Q: What does r2SCAN on r2SCAN+rVV10 geometries give for a surface Cu atom (bonded to 9 Cu, and to Ir of the adsorbate; 0.1 Å above the adsorbate-free surface's top heavy atom; one of 4 alike) beside intact adsorbed (1,3-cyclohexadiene)(methylcyclopentadienyl)iridium on adsorbate-free Cu(111) (θ = 0.67 nm⁻²) (remark: partly dissociated, with a bond stretched by over 18%)?
A: The ground-state Bader charge of Cu is 0.02 e, the final-state Bader charge of Cu, including the core-hole charge is 0.51 e and the CLS_max − CLS_min for Cu 2p3/2 over like atoms (initial state) is 0.44 eV.